Simulation summary

formula	system	functional	remark	lower bound for the base-10 logarithm of the ratio of uptake rates on clean, unterminated Si versus Si2N2O at 500 °C	lower bound for the base-10 logarithm of the ratio of uptake rates on clean, unterminated Si versus Si2N2O at 600 °C	log10 uptake rate ratio (bare Si/Si2N2O, 500 °C, upper bound)	log10 uptake rate ratio (bare Si/Si2N2O, 600 °C, upper bound)
bare Si(100), with buckled dimers (p(2×2)) versus amorphous Si2N2O with 1.7 NH2, 3.4 OH and 3.4 NH per nm²	initial uptake of BCl3 with no inhibitor, precursor at 10 Pa	transition-state theory on optB88-vdW//r2SCAN+rVV10 (no better than guessing on published processes)	r2SCAN+rVV10 missed its lab check on sticking probabilities; first steps on ideal surfaces, not a film's selectivity; one patch of a glass that a learned potential made; the limits are for a further step that takes 1 s or no time; the slab has a lower form; this approach missed its lab check on selectivity; uptake on bare Si may be too high	-1.6	-3.0	0.1	0.3